First-principles data

AsBiIn2 [P4mm, No. 99], isolated sheet, 1 layer by DFT-LDA (remark: doubtful) => work function 4.18 eV